DFT results

Task: estimate the DFT (r2SCAN) result for an N vacancy near the SiO2/Al0.25Ga0.75N interface, polar faces of Al0.25Ga0.75N (5.9 Å into the Al0.25Ga0.75N from interface 2 (N-face (000-1) Al0.25Ga0.75N against SiO2), site bonded to 2 Al + 2 Ga) (remark: one site in one model; a metastable level in HSE06; not converged with the cell's size; an unsure charge correction; the same calculation in HSE06 missed its lab check).
Answer: (+3/+2) charge transition level above the VBM of Al0.25Ga0.75N 0.54 eV and (+2/+1) charge transition level above the VBM of Al0.25Ga0.75N 0.52 eV

Task: estimate the r²SCAN+rVV10 result for the etch step (*Si)2(*SiI)SiI + HF(g) → (*Si)2SiIF + *SiHI (HF breaking the Si-Si dimer bond) on I/Si(100)-(2×1) with I-Si-Si-I dimers (lateral cell size: 1.18 nm²) (remark: includes the strain of a crowded layer).
Answer: newly formed Si–F bond distance in the product state 1.62 Å and newly formed Si–H bond distance in the product state 1.53 Å